Calculated properties

- AlFeMnMoV(11-20) surface (#160), film thickness 6.1 Å: HISS (remark: doubtful: it includes the strain energy of another functional's geometry) E_surf 3.15 J/m^2
- AlIn2Sb3 (#59), neutral Al_i, 24-atom host supercell: HSE06 DOS near EF (about ±0.4 eV) 0.320 states/eV per atom
- Ti3Cr2N5 (Immm), (001) surface, 21.9 Å film: MS-PBEl DOS near EF (about ±0.2 eV) 0.322 states/eV per atom, spin polarization near EF -29.24 %, maximum spin magnetic moment on a single atom 2.483 μ_B
- PtIr5(110) surface (#123), film thickness 5.8 Å: r2SCAN+SOC E_surf 2.86 J/m^2